Calculated properties

| Formula | Case | Theory | Remark | Transition level above valence band (+1/0) [eV] | Pressure coefficient of the transition level's height above the valence band (+1/0) [meV/GPa] | Pressure coefficient of the transition level's depth below the conduction band (+1/0) [meV/GPa] |
|---|---|---|---|---|---|---|
| α-aluminum(III) oxide | aluminum-site lanthanum, minimum-energy configuration at every charge state | HSEsol | not checked against measurements | 0.76 | -3 | 52 |